Computed values

## reaction Ru(C6H6)(tmm)* → Ru(C6H6)* + tmm* on Ru(0001), tmm: trimethylenemethane
harmonic transition-state theory on r2SCAN+rVV10//rev-vdW-DF2 results
remark: the same calculation in rev-vdW-DF2 missed its lab check on barriers; the path may rise further; only an estimate, as no saddle converged
decadic logarithm of the forward rate coefficient in s⁻¹ at 200 °C: -5.5
decadic logarithm of the forward rate coefficient in s⁻¹ at 300 °C: -2.5
decadic logarithm of the forward rate coefficient in s⁻¹ at 400 °C: -0.4
log10 of the reverse rate constant in s⁻¹ at 300 °C, per site at unit coverages: -27.7
log10 of the reaction probability per gas-surface collision at 300 °C: -0.8

## the reaction BN* → B* + N* on Mo(321)
harmonic transition-state theory on RPBE//rev-vdW-DF2 results
decadic logarithm of the forward rate coefficient in s⁻¹ at 200 °C: -2.7
decadic logarithm of the forward rate coefficient in s⁻¹ at 300 °C: 0.1
decadic logarithm of the forward rate coefficient in s⁻¹ at 400 °C: 2.1
log10 of the reverse rate constant in s⁻¹ at 300 °C, per site at unit coverages: 4.7

## the reaction HCOOH* → HCO* + OH* on Rh(111) precovered with 9.9 CO per nm², 1.01 nm² cell
harmonic transition-state theory on rev-vdW-DF2 results
remark: this method missed its lab check on clean surfaces' barriers; the barrier may be too high, as the path starts above the reactants' lowest state
decadic logarithm of the forward rate coefficient in s⁻¹ at 200 °C: -3.0
decadic logarithm of the forward rate coefficient in s⁻¹ at 300 °C: -0.4
decadic logarithm of the forward rate coefficient in s⁻¹ at 400 °C: 1.4
log10 of the reverse rate constant in s⁻¹ at 300 °C, per site at unit coverages: 6.8
log10 of the reactive uptake coefficient at 300 °C, excluding site blocking by the layer: -10.1

## the reaction CCCC* → CCC* + C* on Ir(111)
harmonic transition-state theory on rev-vdW-DF2 results
remark: this method missed its lab check on barriers
decadic logarithm of the forward rate coefficient in s⁻¹ at 200 °C: 2.4
decadic logarithm of the forward rate coefficient in s⁻¹ at 300 °C: 4.3
decadic logarithm of the forward rate coefficient in s⁻¹ at 400 °C: 5.6
log10 of the reverse rate constant in s⁻¹ at 300 °C, per site at unit coverages: 0.0